HISS predicts that VCdInBr₆ (No. 149) has a magnetic moment per atom of 0.22 μB/atom.
LDA predicts that L11 NiCu (No. 166) (remark: doubtful) has a magnetic moment per atom of 0.00 μB/atom.
AM05 predicts that Nb3CrC4 (Pm-3m) (+1% biaxial strain in the (001) plane) has a magnetic moment per atom of 0.26 μB/atom.
WC predicts that FeIr2Rh (I-4m2) (at 4 GPa) has a magnetic moment per atom of 0.70 μB/atom.